Computed values

Hf3Ni20B6 (space group Fm-3m) by r2SCAN meta-GGA => volume per atom 10 Å3/atom
Mn5PtGa2O12 (space group Immm, no. 71) by r2SCAN meta-GGA => E_hull (compound itself excluded from the hull) 204 meV per atom
Ca2GeO4 (space group Fd-3m) by r2SCAN+U => density 3.98 g/cc [expt.: Ca2GeO4 (γ, olivine type, Pnma): density = 3.53 g/cm³]
RuInGa2 (space group Pmn2_1, no. 31) by r2SCAN meta-GGA => net magnetic moment μ 0.0 μB/atom